DFT results

When the reactant complex of the gas-phase protolysis BCl3 + HN(CH3)2 → BCl2N(CH3)2 + HCl (singlet) is calculated with ωB97X-D3(BJ), the B-Cl bond length (bond that breaks during the reaction) is 1.84 angstrom, the B-Cl Mayer bond order (bond broken by the reaction) is 1.15, the H-N bond length (bond that breaks during the reaction) is 1.02 angstrom, the H-N Mayer bond order (bond broken by the reaction) is 0.93, the d(B–N) for the bond formed by the reaction is 1.63 angstrom and the Mayer bond order for the boron–nitrogen bond established in the course of the reaction is 0.81.
When the reaction of BCl₃ with (CH₃)₂NNH₂ to form BCl₂NHN(CH₃)₂ and HCl in the gas phase is calculated with ωB97X-D3(BJ), the R_B–Cl (reacting bond in reactant 1) is 1.74 angstrom, the Mayer bond order (MBO) of the reactive B–Cl bond in the first reactant is 1.33, the B partial charge in the first reactant (Hirshfeld scheme) is 0.16 e, the H–N interatomic distance for the bond undergoing reaction in the second reactant is 1.01 angstrom and the Mayer bond index for the H-N bond that reacts in the second reactant is 0.99.
When the transition state for the gas-phase ligand-exchange reaction SiCl(CH₃)₃ + BH₃ → SiH(CH₃)₃ + BH₂Cl (via the spin-singlet route) is calculated with ωB97X-D3(BJ), the interatomic distance R(B-Cl) of the incipient bond is 1.95 angstrom and the Mayer bond order (MBO) of the B–Cl bond being formed is 0.75.
We ran ωB97X-D3(BJ) on TS(MoOF₄ + BCl₃ → Mo(BCl₂O)ClF₄, gas-phase addition) (step 2 of the 2-step path with 2S+1 = 1) and found that its B-Cl bond length (bond that breaks during the reaction) is 2.29 angstrom, its B-Cl Mayer bond order (bond broken by the reaction) is 0.39, its d(Mo–Cl) for the bond formed by the reaction is 2.41 angstrom, its Mayer bond order for the molybdenum–chlorine bond established in the course of the reaction is 0.88, its d(B–O) for the bond formed by the reaction is 1.45 angstrom and its Mayer bond order for the boron–oxygen bond established in the course of the reaction is 0.88.
We ran ωB97X-D3(BJ) on the gas-phase PtCl₂(CO)₂···BH₃ adduct formed prior to ligand exchange to PtHCl(CO)₂ and BH₂Cl (multiplicity = 1) and found that its d(B–Cl) for the bond formed by the reaction is 2.09 angstrom and its Mayer bond order for the boron–chlorine bond established in the course of the reaction is 0.56.
When an intermediate of the gas-phase ligand exchange Co(tmeda)Cl2 + BH3 → CoH(tmeda)Cl + BH2Cl (quartet, with both the old and the new bonds; tmeda: tetramethylethylenediamine) is calculated with ωB97X-D3(BJ), the d(B–Cl) for the bond formed by the reaction is 2.00 angstrom and the Mayer bond order for the boron–chlorine bond established in the course of the reaction is 0.65.
We ran PBE0-D3(BJ) on gaseous BCl2(SH) and found that its interatomic distance between the central boron atom and the chlorine atom of the ligand is 1.747 angstrom, its interatomic distance between the central boron atom and the sulfur atom of the ligand is 1.787 angstrom, its central B atomic charge from intrinsic atomic orbitals is 0.04 e and its QTAIM atomic charge q(B) at the central atom is 1.95 e.
We ran ωB97X-D3(BJ) on the gas-phase protolysis BCl3 + CH3OH → BCl2OCH3 + HCl and found that its R_B–Cl (reacting bond in reactant 1) is 1.74 angstrom, its Mayer bond order (MBO) of the reactive B–Cl bond in the first reactant is 1.33, its B partial charge in the first reactant (Hirshfeld scheme) is 0.16 e, its H–O interatomic distance for the bond undergoing reaction in the second reactant is 0.96 angstrom and its Mayer bond index for the H-O bond that reacts in the second reactant is 0.98.
We ran ωB97X-D3(BJ) on gaseous BCl(OH) (name: chloro(hydroxo)boron) and found that its B–Cl distance is 1.745 angstrom, its B–O distance is 1.340 angstrom and its θ_Cl-B-O is 122 degrees.
When an intermediate species in the vapor-phase ligand exchange of RhCl(PF₃)₂ with BH₃ producing RhH(PF₃)₂ and BH₂Cl (spin multiplicity 1, containing both the breaking and the forming bonds) is calculated with ωB97X-D3(BJ), the d(B–Cl) for the bond formed by the reaction is 1.91 angstrom and the Mayer bond order for the boron–chlorine bond established in the course of the reaction is 0.78.
When gaseous BCl(NH3)⁺ (doublet, cation of: amminechloroboron) is calculated with ωB97X-D3(BJ), the B–Cl distance is 1.671 angstrom, the B–N distance is 1.557 angstrom and the θ_Cl-B-N is 121 degrees.
We ran ωB97X-D3(BJ) on the transition structure for the gas-phase insertion reaction between BCl₃ and SiF₂ to give BCl₂SiClF₂ (via the spin-singlet route) and found that its B···Cl separation in the bond undergoing cleavage is 1.79 angstrom, its order of the breaking boron-chlorine bond from Mayer analysis is 1.16, its interatomic distance R(B-Si) of the incipient bond is 2.54 angstrom, its Mayer bond order (MBO) of the B–Si bond being formed is 0.36, its interatomic distance R(Si-Cl) of the incipient bond is 2.88 angstrom and its Mayer bond order (MBO) of the Si–Cl bond being formed is 0.18.
We ran ωB97X-D3(BJ) on the gas-phase IrCl(CO)₃···BH₃ adduct formed prior to ligand exchange to IrH(CO)₃ and BH₂Cl (multiplicity = 1) and found that its d(B–Cl) for the bond formed by the reaction is 3.81 angstrom and its Mayer bond order for the boron–chlorine bond established in the course of the reaction is 0.00.
When the transition state of the gas-phase ligand exchange BCl3 + SiH2I2 → BCl2I + SiH2ClI (singlet path) is calculated with ωB97X-D3(BJ), the B···Cl separation in the bond undergoing cleavage is 1.97 angstrom, the order of the breaking boron-chlorine bond from Mayer analysis is 0.79, the Si···I separation in the bond undergoing cleavage is 2.75 angstrom, the order of the breaking silicon-iodine bond from Mayer analysis is 0.64, the interatomic distance R(B-I) of the incipient bond is 2.26 angstrom and the Mayer bond order (MBO) of the B–I bond being formed is 0.90.
We ran ωB97X-D3(BJ) on the gas-phase RhCl(PF₃)₂···BH₃ adduct formed prior to ligand exchange to RhH(PF₃)₂ and BH₂Cl (multiplicity = 1) and found that its d(B–Cl) for the bond formed by the reaction is 3.62 angstrom and its Mayer bond order for the boron–chlorine bond established in the course of the reaction is 0.03.
When gaseous BCl2(NSi2H6)⁻ (doublet, anion of: dichloro(disilylamino)borane) is calculated with ωB97X-D3(BJ) (remark: the ion is at best metastable), the centre-to-ligand B–Cl distance is 1.868 angstrom, the B–N distance is 1.498 angstrom, the θ_Cl-B-Cl is 111 degrees, the Cl-B-N bond angle (min.) is 113 degrees and the maximum bond angle θ(Cl-B-N) is 115 degrees.